First-principles data

rev-vdW-DF2//r²SCAN+rVV10 predicts that the etch step (*O)2SiF2 + H2O(g) → (*O)SiF2(OH) + *OH (H2O breaking the Si-O back bond; once the site has reacted with 2 HF) on bare α-quartz SiO2(0001), closed by siloxane bridges (in-plane supercell area: 1.44 nm2) (remark: not checked against measurements) has an adsorption energy of the unreacted molecule (negative = exothermic) of -0.26 eV, a reaction energy relative to the separated reactants of -0.14 eV and a product energy relative to the isolated reactants, at the most favourable site found of -0.32 eV.

HSE06-D3(BJ)//r²SCAN+rVV10 with a ωB97M-V cluster correction predicts that the reaction SbCl3(g) → SbCl2* + Cl* (dissociative adsorption) at two bonded surface atoms (bare Ge and bare Ge) on H-terminated Ge(110) except at the reaction site (1.36 nm² simulation cell) (remark: not checked against measurements) has a precursor-state adsorption energy before reaction (negative = bound) of -0.65 eV and a reaction energy from separated reactants to product of -2.22 eV.